Computed values

[PBEsol ΔSCF on r²SCAN geometries] monoclinic HfO2(010) between TiN(001) electrodes with 7.5 more O per nm², Hf atom (bonded to 6 O at 1.99 to 2.17 Å; 2.0 Å from the defect's centre; 3.1 Å into the monoclinic HfO2(010) from the electrode's outer plane) at an O vacancy (4.1 Å into the monoclinic HfO2(010) from the electrode's outer plane) in a stack (remark: atoms' shifts narrowly missed their lab check; one small model of the interface; includes a wider rearrangement of the stack; atoms move off their sites; the defect has rebonded away from its first site; a lower structure may be missing; the oxide's binding energies are probably too high): ΔBE (Hf 4f, Fermi-referenced solid minus vacuum-referenced HfF4 gas) = -8.65 eV